Computed values

Q: What does r2SCAN give for Cl1 F5 K1 Re1 (I4mm, No. 107) (remark: doubtful: the cell and its end members may not have kept one structure)?
A: The KReF6–KReCl6 mixing energy (Fm-3m endmembers as reference) is -30.60 meV atom⁻¹.